First-principles data

a-HfSiO4, one triplet O2 molecule, lowest-energy site in one cell, centered 3.04 Å from the nearest atom of the pristine glass, shortest O–O contact 2.94 Å
functional: r2SCAN on r2SCAN+rVV10 geometries
remark: not checked against measurements; a learned potential made the glass; the search can miss sites where the gas takes an electron or reacts
incorporation energy relative to the isolated gas species (negative if bound): -0.12 eV